DFT results

grain boundary diffusion of Pd along the Σ5 (310)[001] symmetric tilt grain boundary in fcc Rh was studied in GGA-PBEsol (remark: the same calculation in r2SCAN missed its lab check), where its energy of the substitutional Pd above the most stable state of Pd there equals 0.00 eV, its energy of the pair of substitutional Pd and a vacancy on Rh sites above the most stable state of Pd there equals 1.41 eV and its energy of the Pd interstitial or interstitialcy above the most stable state of Pd there equals 1.16 eV.

Within RPBE, Pd diffusing along the Σ11 (113)[1-10] STGB of fcc Cu (remark: the same calculation in r2SCAN missed its lab check) is found to have an energy of the substitutional Pd above the most stable state of Pd there of 0.00 eV and an energy of the pair of substitutional Pd and a vacancy on Cu sites above the most stable state of Pd there of 0.81 eV.